Calculated properties

HSE06 hybrid DFT predicts that Rh on Zn's site in ZnInGaO4 (R3m) has a zero phonon line (electron capture at charge +2) of 1.85 eV, a relaxation energy (electron capture at charge +2) of 1.14 eV, a mean phonon energy (electron capture at charge +2) of 73 meV, a lower bound on the Huang Rhys factor (electron capture at charge +2) of 15.5 and a classical barrier to nonradiative capture (electron capture at charge +2) of 0.11 eV.
DD-RSH-CAM predicts that a La substitutional on In (La_In) in bixbyite In2O3 (No. 206) (substitutional on Wyckoff letter d (multiplicity 24), surrounded by 6 oxygen atoms averaging 2.19 Å away) (remark: a charge may not be stable) has a zero phonon line (electron capture at charge +1) of 2.47 eV, a relaxation energy (electron capture at charge +1) of 1.23 eV, a mean phonon energy (electron capture at charge +1) of 47 meV, a lower bound on the Huang Rhys factor (electron capture at charge +1) of 26.3, a classical barrier to nonradiative capture (electron capture at charge +1) of 0.31 eV and an emission peak if radiative (electron capture at charge +1) of 1.24 eV.
r2SCAN+rVV10 with HSE06 band edges predicts that a C interstitial defect (C_i) in α-As2Te3 (No. 12) (remark: a charge may not be stable; a lower state may be missing; this method missed its lab check on levels) has a zero phonon line (electron capture at charge +2) of 0.47 eV.
HSE06 hybrid DFT gives Pd on Si's site in beta-Si3N4 (P63/m) a zero phonon line (electron capture at charge -1) of 3.10 eV, a relaxation energy (electron capture at charge -1) of 0.70 eV, a mean phonon energy (electron capture at charge -1) of 97 meV, a lower bound on the Huang Rhys factor (electron capture at charge -1) of 7.3, a classical barrier to nonradiative capture (electron capture at charge -1) of 2.05 eV and an emission peak if radiative (electron capture at charge -1) of 2.40 eV.
HSE06 hybrid DFT gives an Ag substitutional on Si (Ag_Si) in tetragonal ordered Ge0.25Si0.75 (No. 115) (ordered alloy, host site 2g (neighbors: 2 × Si, 2 × Ge, ⟨d⟩ = 2.38 Å)) (remark: this method missed its lab check on levels) a zero phonon line (hole capture at charge -1) of 0.57 eV, a relaxation energy (hole capture at charge -1) of 0.07 eV, an emission peak if radiative (hole capture at charge -1) of 0.51 eV and an emission width at 300 K (hole capture at charge -1) of 0.14 eV.
r2SCAN with HSE06 band edges + a polaron self-interaction correction predicts that a Na interstitial defect (Na_i) in alpha-quartz SiO2 (remark: a lower state may be missing) has a zero phonon line (hole capture at charge 0) of 6.57 eV, a relaxation energy (hole capture at charge 0) of 3.11 eV, a mean phonon energy (hole capture at charge 0) of 66 meV, a lower bound on the Huang Rhys factor (hole capture at charge 0) of 47.3, a classical barrier to nonradiative capture (hole capture at charge 0) of 0.96 eV and an emission width at 300 K (hole capture at charge 0) of 1.15 eV.
r2SCAN with HSE06 band edges + a polaron self-interaction correction gives a Ba substitutional on Al (Ba_Al) in α-Al2O3 (No. 167) (remark: this method missed its lab check on levels) a zero phonon line (electron capture at charge 0) of 5.61 eV, a relaxation energy (electron capture at charge 0) of 1.27 eV, a mean phonon energy (electron capture at charge 0) of 89 meV, a lower bound on the Huang Rhys factor (electron capture at charge 0) of 14.3, a classical barrier to nonradiative capture (electron capture at charge 0) of 3.69 eV and an emission width at 300 K (electron capture at charge 0) of 0.82 eV.
DD-RSH-CAM predicts that an Y substitutional on Ti (Y_Ti) in tetragonal perovskite BaTiO3 (remark: the perfect host is probably unstable at 0 K; this method missed its lab check on levels) has a zero phonon line (electron capture at charge 0) of 3.33 eV, a relaxation energy (electron capture at charge 0) of 0.99 eV, a mean phonon energy (electron capture at charge 0) of 58 meV, a lower bound on the Huang Rhys factor (electron capture at charge 0) of 17.0, a classical barrier to nonradiative capture (electron capture at charge 0) of 1.38 eV and an emission peak if radiative (electron capture at charge 0) of 2.34 eV.